Calculated properties

crystal & space group & theory & bulk modulus [GPa] & experimental value \\
\hline
Sn3ZnSeTe3 & Amm2 & PBEsol & 35 & - \\
Ba2AgP & R3m & PET-OMat-S (machine-learned potential) & 21 & - \\
Ca3SbIBr2 & P4/mmm & PBEsol & 32 & - \\
Ta4Nb3V & P4/mmm & PET-OMat-S (machine-learned potential) & 177 & - \\
Sr4PbTe5 & I4/m & MACE-MPA-0 (machine-learned potential) & 36 & - \\
Ba2SeH2 & I4/mmm & AM05 & 35 & - \\
Pb4CdSe2Te3 & R3m & PBEsol & 51 & - \\
InGa3AsBi3 & R3m & PET-OMAD-S (machine-learned potential) & 41 & - \\
hcp magnesium & - & PBEsol & 38 & bulk modulus 35.4 GPa (hcp, polycrystal) \\
MoRh2 & Immm & MACE-MPA-0 (machine-learned potential) & 259 & - \\
Ba2NaAuO4 & P4/mmm & SevenNet-l3i5 (machine-learned potential) & 68 & - \\
HfAg2 & P6/mmm & N12 & 120 & - \\
ordered LaI0.5Br2.5 & Cm & SevenNet-l3i5+D3(BJ) (machine-learned potential) & 22 & - \\
AgCNSe & Pnnm & PET-OMat-S (machine-learned potential) & 6 & - \\
RbCaSbI6 & P312 & PBEsol & 8 & - \\
MgTiAgIn & P4mm & PBEsol & 81 & - \\